According to r²SCAN+SOC, a (110) slab of Y-Rh-Pd compound Y$_2$RhPd (space group Fm$\bar{3}$m) (4.8 Å thick film) (remark: doubtful) has a density of states within about 0.2 eV of the Fermi level of 0.516 states/eV per atom.

According to PET-OMat-S (machine-learned potential), a neutral Pt vacancy in VPtGa (space group Cmcm) (24-atom cell, from the pure elements) has a defect formation energy of 1.80 eV.